Simulation summary

Si with 2 B and 1 Pt added and 1 host atom(s) removed (charge state −2, configuration 144902); PBEsol; energy relative to the starting structure: 0.89 eV
HfO2: monoclinic HfO2 with 2 C and 1 N added, and 1 O removed, in charge state +1, structure 6cff34; PBEsol; energy relative to the starting structure: 0.88 eV
SiC: 4H-SiC with 2 Cl and 1 H added, in charge state +2, structure 8b9cc8; PBEsol; energy relative to the starting structure: -0.76 eV
C: diamond with 3 C removed, in charge state −1, structure 9e9d5a; DFT (r2SCAN); energy relative to the starting structure: -1.26 eV
In2O3: In2O3 with 3 O and 1 H added, in charge state −1, structure b9f852; DFT (r2SCAN); energy relative to the starting structure: -0.48 eV
MoS2: monolayer MoS2 with 1 Cl, 1 N and 1 H added, and 1 S removed, structure 6eef51; PBEsol; energy relative to the starting structure: -5.61 eV
SiO2: α-quartz with 3 O added, in charge state −2, structure 66cfc3; PBEsol; energy relative to the starting structure: -0.79 eV
Al2O3: α-Al2O3 with 1 C and 1 H added, and 1 Al and 2 O removed, in charge state +2, structure f322ee; PBEsol; energy relative to the starting structure: -1.10 eV
GaN: GaN with 1 C added and 2 N removed, in charge state −1, structure 9bb07c; DFT (r2SCAN); energy relative to the starting structure: -5.00 eV
TiN: the TiN(001) surface with 3 O added, structure b9c57a; PBEsol; energy relative to the starting structure: 0.12 eV
InAs: InAs with 4 As added, in charge state +1, structure 6228ed; PBEsol; energy relative to the starting structure: 0.91 eV
InP: InP with 2 N added, and 2 In and 1 P removed, structure 324a20; DFT (r2SCAN); energy relative to the starting structure: -2.05 eV
Cu: the Cu(100) surface with 1 Cu, 1 O and 1 H added, structure fe292b; PBEsol; energy relative to the starting structure: -0.97 eV
Ge: germanium with 2 C added and 3 Ge removed, structure 9fa0d1; DFT (r2SCAN); energy relative to the starting structure: -0.03 eV
ZrO2: monoclinic ZrO2 with 2 N and 3 H added, in charge state +1, structure 8343ca; PBEsol; energy relative to the starting structure: -1.10 eV
MgO: MgO with 1 C and 2 O added, and 2 Mg removed, in charge state −2, structure f2f092; PBEsol; energy relative to the starting structure: -0.77 eV